Calculated properties

SiOCH model surface of methylated a-SiO2 (2.8 Si-CH3/nm², 1.4 OH/nm²), reaction O-H* + Ru(EtCp)2 → O-Ru(EtCp)* + EtCpH (Ru(EtCp)2 = bis(ethylcyclopentadienyl)ruthenium) at a full inhibitor layer of 1,3-dimethylimidazol-2-ylidene (bound by IMe + H* → C5H9N2*; 0.7 per nm²), supercell area of 1.45 nm²; r2SCAN+rVV10 (remark: one patch of a glass that a learned potential made; the slab may have a lower form); Bader charge of the reacting O atom at the transition state -1.44 e; Bader charge of the reacting H atom at the transition state 0.42 e; Bader charge of the reacting Ru atom at the transition state 0.79 e; Bader charge of the reacting C atom at the transition state -0.18 e